First-principles data

Task: estimate the HSE06 result for Cs2MnH3F3 in Fmm2.
Answer: maximum atom-resolved spin moment 3.020 μB